{"formula": "ScMg2Pd2Zn", "sg": "Pmc21", "xc": "r2SCAN", "plasma frequency [eV]": 4.55, "rms Fermi velocity [×10⁵ m/s]": 5.23, "resistivity times mean free path [×10⁻¹⁶ Ω m²]": 13.7, "lowest plasma frequency [eV]": 4.21, "highest plasma frequency [eV]": 5.11, "resistivity times mean free path along best axis [×10⁻¹⁶ Ω m²]": 10.0}